Computed values

formula; space group; method; result
Cd2MgSSe2; Cmc21; derived from AMSET without the carriers' screening of phonons (r2SCAN's bands fitted to HSE06's, with spin-orbit coupling), and from the phonons' Boltzmann equation (r2SCAN+rVV10); ZT_max (p-type, T = 900 K, κph scaled from 300 K) 0.388
PtSnTe(100) surface; P213; DFT (r2SCAN); vacuum work function 4.60 eV
Co3Fe5(100) surface; Im-3m; DFT (r2SCAN); E_surf 2.92 J m-2
GaHo3Te2; Immm; Boltzmann equation in r2SCAN+rVV10; "proportion of κL due to wave-like phonon tunnelling at room temperature (Boltzmann equation, r2SCAN) 1.43 %; mean relative phonon linewidth at room temperature (dispersion-corrected r2SCAN) 0.7 %"
AsInTeZn; I212121; DFT (r2SCAN); electronic dielectric permittivity εel (r2SCAN meta-GGA) 10.29
cobalt antimony sulfide (CoSbS); P213; hybrid DFT (HSE06); "valence-band Nv*K* at the HSE06 level 6.1; smallest eigenvalue of the HSE06 hole effective mass tensor 0.41 m_0; mh* in the heaviest direction (HSE06) 0.41 m_0; HSE06 minimum direct VB1–VB2 splitting near the VBM 0.50 eV; assured hole Fermi surface complexity factor (HSE06) 6.1; assured valence-band density of states effective mass at the HSE06 level 1.38 m_0"
MnO4SnZn; P4122; DFT (r2SCAN); volume per atom 12.0 Å³ per atom
Se4Y3; R3m; vdW-DF-cx; formation energy -1.84 eV/atom